LAK on r²SCAN geometries run on amorphous InGaZnO4 (a-InGaZnO4), Ga atom (bonded to 6 O; 3.92 Å from the defect) at interstitial H (charge +1; as a hydroxyl; nearest metals Ga at 2.3 Å, In at 2.6 Å, Ga at 2.6 Å, Zn at 2.7 Å and Ga at 2.9 Å) (remark: such values missed their lab check; a learned potential made the glass) finished: nuclear quadrupole coupling constant C_Q of ⁷¹Ga = -6.9 MHz